{"formula": "Pb6S3SeTe2", "sg": "#10", "case": "(110) facet, 11.5-Å-thick slab", "xc": "PET-OMat-S (machine-learned potential)", "specific surface energy [J/m²]": 0.29}
{"formula": "ordered Zr0.5Ti0.5N", "sg": "#187", "case": "(11-20) facet, 9.1-Å-thick slab", "xc": "LDA", "remark": "doubtful: it includes the strain energy of another functional's geometry", "specific surface energy [J/m²]": 2.86}
{"formula": "LiAuO", "sg": "I4/mmm", "case": "(100) surface, 9.2 Å film", "xc": "PBE+D3(BJ)+SOC", "remark": "doubtful: it includes the strain energy of another functional's geometry", "specific surface energy [J/m²]": 1.93}
{"formula": "Pt2AuAg", "sg": "#12", "case": "(010) facet, 8.4-Å-thick slab", "xc": "WC", "remark": "doubtful: it includes the strain energy of another functional's geometry", "specific surface energy [J/m²]": 1.80}
{"formula": "ThCu2Si2", "sg": "#139", "case": "(100) facet, 8.2-Å-thick slab", "xc": "r²SCAN+D3(BJ)-ATM", "specific surface energy [J/m²]": 1.93}
{"formula": "CsCl-type MgAu", "case": "(110) facet, 4.7-Å-thick slab", "xc": "EAM (force field)", "specific surface energy [J/m²]": 0.41}
{"formula": "WGeSi", "sg": "I4mm", "case": "(110) surface, 9.3 Å film", "xc": "r²SCAN+D3(BJ)-ATM", "specific surface energy [J/m²]": 2.38}
{"formula": "CsCl-type CoTi", "case": "(110) facet, 10.5-Å-thick slab", "xc": "EAM (force field)", "specific surface energy [J/m²]": 1.70}
{"formula": "PtAg3Cu4", "sg": "#160", "case": "(11-20) facet, 5.4-Å-thick slab", "xc": "PET-OMat-S (machine-learned potential)", "specific surface energy [J/m²]": 1.23}
{"formula": "Pt2Ga3", "sg": "P-3m1", "case": "(0001) surface, 5.2 Å film", "xc": "PET-MAD-S 1.6 (machine-learned potential)", "specific surface energy [J/m²]": 1.15}
{"formula": "IrCuAl4", "sg": "#166", "case": "(11-20) facet, 8.3-Å-thick slab", "xc": "PBE", "specific surface energy [J/m²]": 1.36}
{"formula": "Ag", "sg": "#166", "case": "(0001) facet, 4.7-Å-thick slab", "xc": "r2SCAN", "specific surface energy [J/m²]": 0.90, "experiment": "Ag (Fm-3m): mean surface energy = 1.1 J/m² (at the melting point)"}
{"formula": "CdGePAs", "sg": "#160", "case": "(11-20) facet, 8.2-Å-thick slab", "xc": "PET-OMAD-S (machine-learned potential)", "specific surface energy [J/m²]": 0.47}
{"formula": "YFe2Si2", "sg": "#139", "case": "(100) facet, 3.9-Å-thick slab", "xc": "SevenNet-0 (machine-learned potential)", "specific surface energy [J/m²]": 1.78}
{"formula": "zinc-blende CdS", "sg": "F-43m", "case": "(110) surface, 10.3 Å film", "xc": "PW91", "remark": "doubtful: it includes the strain energy of another functional's geometry", "specific surface energy [J/m²]": 0.37}
{"formula": "ordered InP0.6As0.4", "sg": "#119", "case": "(100) facet, 8.6-Å-thick slab", "xc": "PBE", "specific surface energy [J/m²]": 0.51}